First-principles data

- intermetallic Cd3Y6Al2In (#71): DFT-LDA density of states within about 0.4 eV of the Fermi energy 0.707 states/eV per atom